{"formula": "Sb2AlP2As", "sg": "P-3m1, #164", "xc": "LDA", "remark": "doubtful: it includes the strain energy of another functional's geometry", "enthalpy of formation [eV per atom]": 0.0}
{"formula": "MgY3O", "sg": "Pm-3m", "xc": "MACE-MPA-0 (machine-learned potential)", "enthalpy of formation [eV per atom]": -1.3}
{"formula": "Ti2AlN", "sg": "P63/mmc, #194", "xc": "LDA", "enthalpy of formation [eV per atom]": -1.4}
{"formula": "La2PtAu", "sg": "P4/mmm, #123", "xc": "r²SCAN", "enthalpy of formation [eV per atom]": -1.0}
{"formula": "FeCu2Zn4", "sg": "I4/mmm, #139", "xc": "LDA", "remark": "doubtful: it includes the strain energy of another functional's geometry", "enthalpy of formation [eV per atom]": 0.2}
{"formula": "TiSi4C5", "sg": "P3m1", "xc": "r²SCAN", "enthalpy of formation [eV per atom]": -0.3}
{"formula": "LiKSSe4", "sg": "I-4, #82", "xc": "MS-B86bl", "enthalpy of formation [eV per atom]": -0.3}
{"formula": "Sc2NiP", "sg": "Amm2, #38", "xc": "r²SCAN", "enthalpy of formation [eV per atom]": -1.1}